Simulation summary

crystal  symmetry  functional  mean atomic volume [Å^3/atom]
Pt₅Pd₅Zr₂  C2/m  DFT-r2SCAN  15.8